{"compound": "unsupported 6-cation-layer Hf0.5Zr0.5O2 (101) slab cleaved from the tetragonal P42/nmc phase", "system": "indexed on a 3.6 × 3.6 × 5.2 Å cell, Hf and Zr in alternate planes, with 2 H2O taken up on each face, doped with 1 La for Hf and 1 interstitial H per 45 Å² cell, dopants in the second cation layer at the face with the higher vacuum level before doping", "method": "one-shot HSE06 on r2SCAN+rVV10 orbitals and geometries", "remark": "not checked against measurements; sensitive to the arrangement of H; the k-mesh can miss a band edge", "surface ionization energy, face with the higher undoped-film vacuum level [eV]": 7.61, "ionization energy of the face with the lower pre-doping vacuum level [eV]": 7.66, "electron affinity of the surface that had the higher vacuum level before doping [eV]": 1.92, "electron affinity on the side that had the lower vacuum level in the undoped film [eV]": 1.96, "calculated band gap Eg (counting any surface states) [eV]": 5.70}
{"compound": "indium zinc oxide (amorphous, 1 In per 2 Zn)", "system": "Zn atom (neighbours O at 1.94, 1.96 and 2.01 Å; H at 1.66 Å; nearest metal Zn at 2.58 Å; 1.66 Å from the defect) at interstitial H (charge -1; as H on metal; nearest metals Zn at 1.7 Å, Zn at 1.7 Å, Zn at 2.6 Å, Zn at 2.7 Å and Zn at 2.9 Å)", "method": "r2SCAN", "remark": "not checked against measurements; a learned potential made the glass; usually not the lowest form at this charge; includes a lasting rearrangement of the glass; without the cell's charged background, about 0.2 eV higher per unit of positive charge; with the core hole its sign may differ", "initial-state ΔBE(Zn 1s) vs. the Zn mean in the defect-free film [eV]": 0.46, "initial-state Zn 1s core-level binding energy shift relative to the same atom in the defect-free structure [eV]": 0.30}
{"compound": "aqueous-phase ligand exchange between [ReO3(OH)(H2O)] and C4H6O6 yielding [ReO3(C4H5O6)(H2O)] + H2O", "system": "ligand, in any protonation state: L-tartrate", "method": "LC-ωPBE-D3(BJ)/SMD//B3LYP-D4 with no outer waters", "remark": "not checked against measurements, and ωB97M-V/SMD's mean absolute error on binding constants is 9.3 log units", "log10 equilibrium constant (25 °C)": -1.7}
{"compound": "Ru replacing Si at the (211) twin in C11b-structured MoSi2", "system": "Γ = 1/0.85 atoms/nm²", "method": "PBEsol", "remark": "not checked against measurements; the solute relaxes over 1 Å off that site", "segregation energy at the most stable site, relative to a substitutional site in bulk MoSi2 (negative = favorable segregation) [eV]": -2.63}
{"compound": "ordered AlSb0.75As0.25", "space_group": "No. 215", "system": "aluminum-site platinum (PtAl), alloy with an ordered atomic arrangement", "method": "DD-RSH-CAM", "full width at half maximum of the emission band at 300 K for hole capture at charge -1 [eV]": 0.22}
{"compound": "the aqueous cleavage of the Si-O bond of Si(OH)F2-OSiH3 (a cluster model of SiO2) by acid hydrolysis with H3O⁺", "system": "6 further explicit waters, etchant at 1 mol/L, associative path", "method": "r2SCAN-D4/SMD//B3LYP-D4", "remark": "this method missed its lab check; probably too high, as the hydronium must stay beside the bond", "Int3 adduct free energy vs. free reactants (25 °C) [kJ mol⁻¹]": 49.0, "G_rel of the product complex (25 °C, reference: infinitely separated reactants) [kJ mol⁻¹]": 26.3}
{"compound": "hydroxylated monoclinic ZrO2(-111), with 2.3 terminal OH, 2.3 bridging OH and 2.3 H2O per nm²", "system": "etch step *Zr + *OH + HF(g) + H2O(g) → *Zr-F + H2O(g) + H2O(g) (HF turning OH into H2O, with H2O as the proton's relay), 1.33 nm² cell", "method": "r2SCAN+rVV10", "remark": "not checked against measurements; a better way to the gas may need less; no saddle was found; the barrier from the intact adsorbed state is unknown", "maximum energy increase from any state to any later state along the reaction path, counting desorption [eV]": 1.91}
{"compound": "monoclinic HfO2", "system": "nitrogen–tin defect pair (NO–SnHf), charge 0, spin 1/2, on the O site with 3 Hf at a mean 2.08 Å, about C1 symmetry, nucleus: Sn with 5 O at 2.03 to 2.15 Å and 1 N at 2.06 Å, part of the defect, 2.06 Å from the atom with the most spin", "method": "DD-PBE0 on HSE06 geometries", "remark": "this charge is never the stable one", "atomic spin population (Voronoi partitioning) [electrons]": -0.003}
{"compound": "hydrolysis of the Si–O bond in the SiO2 cluster model Si(OH)2F-OSi(OH)3 by H2O in aqueous solution", "system": "no additional explicit waters, 1 M etchant, associative pathway", "method": "LC-ωPBE-D3(BJ)/SMD//B3LYP-D4", "remark": "this method missed its lab check", "maximum Gibbs energy rise from the reactants or any minimum to a later transition state at 25 °C [kJ mol⁻¹]": 132.0, "decadic logarithm of the Eyring–Polanyi rate per bond in s⁻¹ at 25 °C in neat water": -10.3}
{"compound": "an O vacancy near the interface of SiO2 on the polar faces of 4H-SiC (model 4)", "system": "3.3 Å into the amorphous SiO2 from interface 1, the Si face, (0001), of 4H-SiC against SiO2, total charge 0, reaction: Si-Si + a free H atom → Si• + H-Si, or a bridge of H", "method": "r2SCAN", "remark": "one path at one site in one model; may include a change elsewhere in the stack; a doubtful saddle; no saddle lies above both ends; not checked against measurements", "ΔE‡ (forward) [eV]": 0.00, "activation energy of the reverse reaction [eV]": 2.21}
{"compound": "IrO2", "space_group": "No. 136", "system": "chlorine at an interstitial site (Cl_i), Cl on the O site with the host atom pushed off it, p(Cl2) = 1 bar, assuming no compound formation", "method": "r2SCAN", "remark": "not checked against measurements", "common logarithm of the equilibrium Cl-to-host atom ratio in solid solution at 100 °C": -87.9, "common logarithm of the equilibrium Cl-to-host atom ratio in solid solution at 400 °C": -50.6, "common logarithm of the equilibrium Cl-to-host atom ratio in solid solution at 800 °C": -33.2}
{"compound": "HfB2", "space_group": "P6/mmm", "system": "Y migration by the vacancy mechanism, on Hf's site, paired with a vacancy of Hf", "method": "optB86b-vdW on r2SCAN geometries", "remark": "the same calculation in r2SCAN missed its lab check; may not be converged with the cell's size", "activation energy of diffusion at a fixed vacancy concentration [eV]": 6.58}
{"compound": "Gd- and F-doped o-HfO2 (Pca2₁), Gd on 6.25% of cation sites and F on 3.12% of anion sites", "system": "zero external stress, single Hf30Gd2O62F2 SQS cell, concerted ferroelectric switching via tetragonal geometry", "method": "PBEsol", "remark": "not checked against measurements; the tetragonal structure is distorted", "barrier height for polarization switching [meV per formula unit]": 72.4, "energy difference between the reversed and initial states at fixed dopant positions [meV per formula unit]": 5.5, "½ΔP on switching, c-axis component [μC cm⁻²]": 50.3}
{"compound": "splitting of CHCCO* into co-products CHC* and CO* on the (100) face of rhodium", "method": "r2SCAN+rVV10//rev-vdW-DF2", "remark": "the same calculation in rev-vdW-DF2 missed its lab check", "transition-state energy relative to the adsorbed reactant [eV]": 0.40}
{"compound": "H_i near the o-Hf0.5Zr0.5O2(100)/a-Al2O3 interface", "system": "0.9 Å into the orthorhombic Hf0.5Zr0.5O2 from interface 2, bonded to 1 O at charge +1, bonded to 1 Al + 1 Hf + 1 Zr at charge -1", "method": "HISS", "remark": "one site in one model; shallow levels aren't counted", "stable charge state with the Fermi level at the VBM of orthorhombic Hf0.5Zr0.5O2 [e]": 1, "stable charge q for EF at the CBM of orthorhombic Hf0.5Zr0.5O2 [e]": -1}
{"compound": "2H-WSe2", "space_group": "P63/mmc", "system": "vacancy of Se, net spin 0 μB at charge 0 and 1 μB at charge -1", "method": "HISS", "generalized coordinate change ΔQ, charge states 0/-1 [amu^½ Å]": 2.26, "largest shift in atomic position between the relaxed 0 and -1 charge states [Å]": 0.09}